Calculated properties

crystal & system & method & remark & result \\
\hline
Ti(OiPr)4 adsorbed on hydroxylated monoclinic HfO2(-111), with 2.3 terminal OH and 2.3 bridging OH per nm² & coverage 0.57 per nm², intact & r2SCAN+rVV10 & - & distortion energy of the surface on adsorption 1.25 eV; energy cost of distorting the adsorbate from its free geometry to its adsorbed geometry 2.02 eV; interaction energy between the distorted adsorbate and distorted surface -6.66 eV; nonlocal dispersion contribution to the adsorption energy -1.20 eV \\
tricarbonyl(2,3-dimethylbutadiene)ruthenium adsorbed on amorphous Si3N4 with 4.3 NH2 and 4.3 NH per nm² & coverage 0.86 per nm², intact & r2SCAN+rVV10 & one small patch, and a learned potential made the glass; the surface is metastable, as it has a lower form & distortion energy of the surface on adsorption 0.02 eV; energy cost of distorting the adsorbate from its free geometry to its adsorbed geometry 0.01 eV; interaction energy between the distorted adsorbate and distorted surface -0.75 eV; nonlocal dispersion contribution to the adsorption energy -0.47 eV \\
H2O2/α-quartz SiO2(0001) (bare, Si–O–Si-terminated) & molecular adsorption, coverage 0.70 nm⁻² & r2SCAN+rVV10 & - & distortion energy of the surface on adsorption 0.01 eV; energy cost of distorting the adsorbate from its free geometry to its adsorbed geometry 0.00 eV; interaction energy between the distorted adsorbate and distorted surface -0.31 eV; nonlocal dispersion contribution to the adsorption energy -0.11 eV; change in vibrational zero-point energy (ZPE) due to adsorption 0.03 eV; largest harmonic wavenumber of the adsorbed species 3754 cm^-1 \\
hexafluoroacetylacetone (enol) adsorbed on hydroxylated anatase TiO2(001), with 4.7 terminal OH per nm² & molecular adsorption, coverage 0.78 nm⁻² & r2SCAN+rVV10 & the real surface's reconstruction is left out & distortion energy of the surface on adsorption 0.06 eV; energy cost of distorting the adsorbate from its free geometry to its adsorbed geometry 0.05 eV; interaction energy between the distorted adsorbate and distorted surface -1.01 eV; nonlocal dispersion contribution to the adsorption energy -0.47 eV \\
SiCl4 adsorbed on AlN(0001) with OH on 3/4 of the top Al atoms and H2O on the remaining 1/4 & molecular adsorption, coverage 1.00 nm⁻² & r2SCAN+rVV10 & partly dissociated, with a bond stretched by over 18%; the slab has an unscreened polarization field; the surface is metastable, as it has a lower form; a bond of the surface opens & distortion energy of the surface on adsorption 3.35 eV; energy cost of distorting the adsorbate from its free geometry to its adsorbed geometry 4.26 eV; interaction energy between the distorted adsorbate and distorted surface -8.30 eV; nonlocal dispersion contribution to the adsorption energy -0.46 eV; change in vibrational zero-point energy (ZPE) due to adsorption 0.03 eV; largest harmonic wavenumber of the adsorbed species 1023 cm^-1 \\
MoF6 adsorbed on Ir(111), with a quarter layer of O in fcc hollows (2×2) & coverage 0.98 per nm², intact & r2SCAN+rVV10 & partly dissociated, with a bond stretched by over 18%; a bond of the surface opens & distortion energy of the surface on adsorption 1.99 eV; energy cost of distorting the adsorbate from its free geometry to its adsorbed geometry 5.21 eV; interaction energy between the distorted adsorbate and distorted surface -8.49 eV; nonlocal dispersion contribution to the adsorption energy -0.47 eV \\
ZrCl4 adsorbed on a free monolayer of MoS2, with one top S in 16 missing & coverage 0.72 per nm², intact & r2SCAN+rVV10 & - & distortion energy of the surface on adsorption 0.00 eV; energy cost of distorting the adsorbate from its free geometry to its adsorbed geometry 0.03 eV; interaction energy between the distorted adsorbate and distorted surface -0.56 eV; nonlocal dispersion contribution to the adsorption energy -0.39 eV; change in vibrational zero-point energy (ZPE) due to adsorption 0.01 eV; largest harmonic wavenumber of the adsorbed species 417 cm^-1 \\
trimethyl(pyrrolidino)silane adsorbed on Si(100)-(2×1), with one H on each dimer atom & coverage 0.85 per nm², intact & r2SCAN+rVV10 & - & distortion energy of the surface on adsorption 0.01 eV; energy cost of distorting the adsorbate from its free geometry to its adsorbed geometry 0.01 eV; interaction energy between the distorted adsorbate and distorted surface -0.51 eV; nonlocal dispersion contribution to the adsorption energy -0.39 eV \\